DFT results

- intermetallic Pt3Cu5 (No. 65), cadmium substitutional on copper (site 1 of 3), 1 in every 20 substituted: HSE06 density of states within about 0.4 eV of the Fermi level 0.350 states/eV per atom
- In3N2As (No. 156): r2SCAN+D3(BJ)-ATM density of states within about 0.4 eV of the Fermi level 0.126 states/eV per atom
- Ca3Pt8In (Cm), Na substituting for Ca (next to 4 Ca and 12 Pt), 1 in 9: PBEsol density of states within about 0.4 eV of the Fermi level 0.445 states/eV per atom
- Li2RuSnO6 (Pnn2): vdW-DF density of states within about 0.4 eV of the Fermi level 0.361 states/eV per atom, spin polarisation near the Fermi level 40.19 %